Computed values

## polar orthorhombic (space group No. 29) HfO2 co-substituted with Y (12.5% of cation sites) and Ge (6.25% of cation sites) plus compensating O-site vacancies (3.12% of O sites), zero stress, single Hf26Y4Ge2O62 SQS, single domain, axis 1 ∥ long axis, axis 3 ∥ P (fluorite reference)
r2SCAN+rVV10 results
remark: not checked against measurements
e31 piezoelectric coefficient: -0.85 C/m2
e32 piezoelectric coefficient: -0.96 C/m2
e15 piezoelectric coefficient: 0.09 C/m2
e24 piezoelectric coefficient: 0.68 C/m2

## polar Pca2₁ phase of Hf0.5Zr0.5O2 with 6.25 cat.% Al and 6.25 cat.% P, zero stress, single Hf14Zr14Al2P2O64 SQS, single domain, axis 1 ∥ long axis, axis 3 ∥ P (fluorite reference)
HSE06 results
remark: not checked against measurements
e31 piezoelectric coefficient: -2.58 C/m2
e32 piezoelectric coefficient: -1.53 C/m2
e15 piezoelectric coefficient: -0.51 C/m2
e24 piezoelectric coefficient: 0.51 C/m2

## ZrO2:Sc (Pca2₁, 12.5% cation-site substitution, 3.12% of O sites vacant for charge balance), (111) film, 0% biaxial strain, Zr28Sc4O62 SQS cell, single domain, axis 1 = long axis, axis 3 ∥ P (fluorite reference)
PBEsol results
remark: not checked against measurements
e31 piezoelectric coefficient: 1.24 C/m2
e32 piezoelectric coefficient: -1.42 C/m2
e15 piezoelectric coefficient: 0.07 C/m2
e24 piezoelectric coefficient: 0.90 C/m2